Computed values

Calculations on NiHf₄Ge (I422) with SCAN+rVV10 yield an average DOS within approximately ±0.4 eV of the Fermi level of 1.042 states/eV per atom.

Calculations on Pb at the Sc position in Sc₂SrO₄ (Cmcm) (sublattice concentration 1/12) with AM05 (remark: doubtful: it includes the strain energy of another functional's geometry) yield a substitutional energy of 7.4 eV.

With PBEsol+D3(BJ), we obtain for GaIn₂P₂As (I-4m2) a computed direct gap E_g,dir of 0.339 eV.

With LDA, we obtain for Hg₂Cd₃MgTe₆ (P3m1) a computed energy gap between occupied and unoccupied states of 0.071 eV.

Calculations on LiPoO₂Br (001) (P2₁/m) (thickness t = 21.5 Å) with r²SCAN yield an IP of 6.0 eV.

Calculations on RuOsTa₂ (C2) with rMS-RPBEl (remark: doubtful: it includes the strain energy of another functional's geometry) yield a ΔE_mix vs. Imma TaRu and Imma TaOs of -4.851 meV per atom.

Calculations on Ca₂SiTe₂Se₂ (Cmmm) with r²SCAN yield an isotropic shear modulus μ (Hill approximation) of 21.46 GPa, a polycrystalline Young's modulus (Hill) of 53.39 GPa, a maximum phonon frequency at Γ (simulation cell) of 313.6 cm⁻¹, a ν_H of 0.244, a longitudinal wave velocity of the polycrystalline aggregate of 3.986 km s⁻¹ and an aggregate shear-wave velocity V_S of 2.320 km s⁻¹.

Calculations on Ti5Ru (P4/mmm) with PBEsol yield a softest optical mode frequency at q = 0 (negative if unstable) of 107.8 cm⁻¹.

Calculations on a neutral Te vacancy (site 4 of 4) in ReVMo₂Te₈ (Imm2) (24-atom supercell) with SCAN+rVV10 (remark: doubtful: the moment doesn't fit the electron count, so bands are partly filled on this k-mesh) yield a net spin magnetisation per cell of 1.498 μ_B and a largest atomic spin magnetic moment of 1.680 μ_B.

Calculations on AgLaSe₂O₈ (P-3m1) with r²SCAN yield a median energy of optical excitations of 9.255 eV.

Calculations on Zr₂Hf₃CN₄ (110) (I4mm) (thickness t = 6.8 Å) with PBEsol yield a mean distance to the closest neighbouring atom of 2.197 Å, an extent of the slab's atomic coordinates along the surface normal of 4.784 Å and a min. internuclear distance of 2.111 Å.

Calculations on the (110) surface of Ca5AuZn4 (P4/mmm) (7.6 Å film) with r²SCAN yield an average DOS within approximately ±0.2 eV of the Fermi level of 0.736 states/eV per atom.

With LC-ωPBE, we obtain for a neutral Pb-on-Se antisite (site 2 of 2) in Pb4SSe3 (Imm2) (32-atom cell) (remark: doubtful: the moment doesn't fit the electron count, so bands are partly filled on this k-mesh) a net spin magnetisation per cell of 1 μ_B and a largest atomic spin magnetic moment of 0.307 μ_B.

With r²SCAN, we obtain for a neutral Y-on-Pt antisite defect in Pt₂YCa (P4/mmm) (32-atom supercell) a mean outward displacement of first-shell atoms from the defect site of -0.002 Å and a largest displacement magnitude among host-lattice atoms of 0.310 Å.

Calculations on Ge at the C position in Si₁₁C (P3m1) (sublattice concentration 1/4) with HSEsol yield an average DOS within approximately ±0.4 eV of the Fermi level of 0.057 states/eV per atom.

Calculations on a neutral Ga-on-In antisite defect in GaInB₂N₄ (I-42m) (72-atom host supercell, chemical potentials taken from the elemental phases) with PBEsol yield a formation energy E_f of -2.3 eV.

With HSE06, we obtain for a (001) film of Pt2Cu (about 11 Å thick, with Ni for the outermost Pt) an average DOS within approximately ±0.2 eV of the Fermi level of 0.346 states/eV per atom, a DOS spin polarization near E_F of -6.33 % and a largest atomic spin magnetic moment of 1.008 μ_B.

With PBEsol, we obtain for neutral interstitial B in NbZr₅C₆ (C2/m) (36-atom host supercell, chemical potentials taken from the elemental phases) a formation energy E_f of 2.1 eV.

Calculations on Ir5Rh4 (I4/mmm) with HLE17 yield an average DOS within approximately ±0.2 eV of the Fermi level of 1.228 states/eV per atom.

Calculations on PdIrHfSc (110) (F-43m) (thickness t = 9.2 Å) with r2SCAN+SOC (remark: doubtful: it includes the strain energy of another functional's geometry) yield a surface energy per unit area of 1.5 J m⁻².

Calculations on Bi₂Ti₃HfP₂ (11-20) (P3m1) (thickness t = 9.2 Å) with BEEF-vdW yield a work function φ of 4.4 eV.

Calculations on NbMnFeAl (F-43m) with PBEsol yield a B_0 of 216 GPa.

With PET-OMat-S (machine-learned potential), we obtain for Cl at the Se position in ZnBeSe₂ (P-4m2) (sublattice concentration 1/16) a substitutional energy of 0.7 eV.

Calculations on a neutral N vacancy (next to 3 Ga and 1 In) in AlGa₆InN₈ (F-43m) (32-atom host supercell, chemical potentials taken from the elemental phases) with MACE-MPA-0 (machine-learned potential) yield a formation energy E_f of 2.2 eV.